With GGA-PBEsol, we obtain for a neutral Nb vacancy defect (VNb) (site 2 of 5) in Nb11Mo (C2/m) (36-atom supercell, Mo-rich conditions) a formation energy of 3.09 eV.

Calculations on a neutral Re-on-Zr antisite in a sheet of ZrReS4 (36-atom cell, from the pure elements) with mBEEF (remark: doubtful: it includes the strain energy of another functional's geometry) yield a formation energy of 2.55 eV.

With r²SCAN, we obtain for a neutral Te vacancy (8-fold site) in Y7Au2Te2 (Imm2) (33-atom cell, from the pure elements) a formation energy of 4.47 eV.

With LDA, we obtain for a neutral N vacancy defect (VN) (next to 3 Y and 3 Zr) in Y5Zr3N8 (R-3m) (32-atom supercell, elemental reference states) (remark: doubtful: it includes the strain energy of another functional's geometry) a formation energy of 4.58 eV.

Calculations on neutral As on the P site (AsP) (site 1 of 2) in ordered AlP0.75As0.25 (Pmm2) (32-atom supercell, elemental reference states) with GGA-PBEsol yield a formation energy of 0.30 eV.

Calculations on a neutral C vacancy defect (VC) in TiCrAlC (P-6m2) (32-atom supercell, elemental reference states) with r²SCAN (remark: doubtful: the cells may be in different spin or electronic states, so their differences needn't come from the stated change) yield a formation energy of 1.17 eV.

With r²SCAN, we obtain for neutral interstitial Se (Se_i) in K2Y4Cu4Se9 (C2/m) (38-atom supercell, elemental reference states) a formation energy of 0.73 eV.

With LDA, we obtain for neutral interstitial Al (Al_i) in Y4AlCl5 (P-1) (30-atom supercell, elemental reference states) (remark: doubtful: it includes the strain energy of another functional's geometry) a formation energy of 0.77 eV.